DFT results

Lu2AcCu3Si3 (space group P-6m2), (0001) face | r2SCAN | surface energy 1.4 J/m2
Mg2Cu (space group Fddd), (0 0 1) face | r2SCAN | surface energy 1.1 J/m2
Ba5Pd3Sn2 (space group Cmcm), (0 1 0) face | r²SCAN+rVV10 | surface energy 0.4 J/m2
Cu2Al3 (space group P-3m1), (11-20) face | r2SCAN | surface energy 1.1 J/m2
Ni2ZrSb (space group Fm-3m), (110) surface, no spin | PBE | surface energy 1.0 J/m2
Mg3W4Mo4B8 (space group I-4m2), (001) surface | r²SCAN+rVV10 | surface energy 0.8 J/m2
Heusler Rh2CuSn (space group Fm-3m), (1 1 0) face | PBE | surface energy 1.5 J/m2
Cu2HfCl6 (space group P-3), (10-12) surface | rev-vdW-DF2 | surface energy 0.1 J/m2
PdAgH (space group P4/mmm), (0 0 1) face | r2SCAN | surface energy 1.0 J/m2
LiCuTe (space group P4/nmm), (001) surface | r²SCAN+D4 | surface energy 0.3 J/m2
Ba2Bi (space group I4/mmm), (1 0 1) face | r²SCAN+rVV10 | surface energy 0.5 J/m2
LaPdBi (space group P4/nmm), (1 1 1) face | r2SCAN | surface energy 0.5 J/m2
Pt2Si3 (space group P6_3/mmc), (10-12) face | r2SCAN (remark: perhaps lowered by a distortion) | surface energy 1.2 J/m2
Pa3Np (space group Pm-3m), (1 0 0) face | PBE | surface energy 1.6 J/m2
Hf2Bi (space group C2/m), (0 0 1) face | r²SCAN+rVV10 | surface energy 0.8 J/m2
CsPt3 (space group P6_3/mmc), (0001) face | PBE | surface energy 0.2 J/m2
B2 ScPt (space group Pm-3m), (2 1 1) face | r²SCAN+rVV10 | surface energy 1.7 J/m2
cubic perovskite ScRh3B, (1 1 0) face | r²SCAN+rVV10 | surface energy 2.6 J/m2
CaYSi2 (space group Pmmn), (0 0 1) face | r2SCAN | surface energy 0.6 J/m2
BaBe2N2 (space group I4/mcm), (103) surface | r²SCAN+rVV10 | surface energy 1.1 J/m2
Mg2PoTe (space group R-3m), (10-11) face | r²SCAN+rVV10 | surface energy 0.5 J/m2
YCu2HgP2 (space group P-3m1), (0001) face | r2SCAN | surface energy 0.2 J/m2
La4Bi (space group I4/m), (1 0 0) face | r²SCAN+rVV10 (remark: perhaps lowered by a distortion) | surface energy 0.8 J/m2
ordered Rb0.5K0.5Pt2 (space group F-43m), (1 1 0) face | r²SCAN+rVV10 | surface energy 1.2 J/m2
PaOs (space group Pm-3m), (2 1 0) face | PBE (remark: perhaps lowered by a distortion) | surface energy 1.1 J/m2
La2Be3Si (space group P6/mmm), (0001) face | r2SCAN | surface energy 1.4 J/m2
RbPaO3 (space group Pm-3m), (1 0 0) face | r2SCAN | surface energy 1.0 J/m2
Li5Pt2 (space group Cmmm), (010) surface | PBE | surface energy 0.6 J/m2
lutetium monosilicide (space group Cmcm), (0 1 0) face | PBE | surface energy 1.2 J/m2
silver tantalate (space group R-3c), (10-14) face | r²SCAN+rVV10 | surface energy 1.3 J/m2
barium disilicide (space group P6/mmm), (10-11) face | PBE | surface energy 0.4 J/m2
CaThGe3 (space group P-4m2), (0 0 1) face | r2SCAN | surface energy 0.5 J/m2